First-principles data

1. ordered GeS$_{0.5}$Se$_{0.5}$, two-dimensional crystal, +2% uniaxial strain along the shortest lattice vector: DFT-HSE06 computed smallest direct gap 1.485 eV
2. GaAl4Sb5 (space group Imm2), +2% uniaxial strain along [010]: HSE06@PBE computed smallest direct gap 1.611 eV [experiment: Al0.8Ga0.2Sb (alloy, F-43m): band gap = 1.49 eV (300 K, cast ingot, p-type 8.6e17 to 2.8e18 cm-3, optical)]
3. cubic lead titanate (space group Pm-3m, cubic), P = 2.5 GPa: DFT-HSE06 computed smallest direct gap 2.761 eV
4. In$_5$AlSb$_6$ (space group Cm, monoclinic): r2SCAN+SOC (remark: doubtful: the gap is so narrow that the bands may be crossed or inverted) computed smallest direct gap 0.080 eV
5. chalcopyrite ZnGeAs2 (space group I-42d), on the lattice of ZnSiAs2: PBE+D3(BJ) computed smallest direct gap 0.486 eV [experiment: unstrained ZnGeAs2 (chalcopyrite, I-42d): band gap = 1.16 eV]
6. Ga3Al2BN6 (space group Cm), at 6 GPa: rSCAN computed smallest direct gap 3.814 eV
7. 6H-silicon carbide (space group P6$_3$mc, hexagonal): GLLB-SC computed smallest direct gap 4.444 eV [experiment: SiC (cubic, F-43m): smallest direct gap = 6.0 eV (300 K)]
8. zinc metasilicate (space group R32, rhombohedral), under uniaxial strain of -1% in the [0001] direction: HSE06@PBE computed smallest direct gap 5.789 eV